[HSE06+SOC] Ba2SrCa3Te6 (barium strontium calcium telluride) (C2/m), holes: thermoelectric power (TEP) at 900 K with doping of 1e+18 per cubic centimetre = 603 uV/K, thermoelectric power (TEP) at 900 K with doping of 1e+19 per cubic centimetre = 406 uV/K, thermoelectric power (TEP) at 900 K with doping of 1e+20 per cubic centimetre = 217 uV/K, thermoelectric power (TEP) at 900 K with doping of 1e+21 per cubic centimetre = 69 uV/K
[r2SCAN+rVV10] Mg2P2Se6 (C2/m): highest phonon frequency ω_max = 498 cm⁻¹, DOS-weighted average phonon frequency ωav = 205 cm⁻¹, first-moment Debye temperature = 394 K, largest phonon band gap = 91 cm⁻¹, phonon zero-point energy EZP = 38.2 meV per atom, constant-volume specific heat capacity at 298 K = 0.384 J/g·K
[r2SCAN meta-GGA] face-centered cubic Pt, at 300 K: frequency below which phonons contribute 50% of κL = 89 cm⁻¹, frequency below which phonons contribute 90% of κL = 138 cm⁻¹
[r2SCAN meta-GGA] Bi3AsS6 (Cmc2_1): Kurtz–Perry effective second-harmonic generation coefficient dKP = 63.3 pm/V, largest nonlinear optical coefficient d with fundamental and second harmonic polarised in the same direction = 139 pm/V, Miller coefficient = 0.055 pm/V